Computed values

| crystal | symmetry | functional | result |
|---|---|---|---|
| Ta4W3Al | Pmmm | r2SCAN | average volume per atom 16.8 A^3/atom |
| YRuSi | P-6m2 | PBEsol | Debye temperature from elastic wave velocities 261.0 K |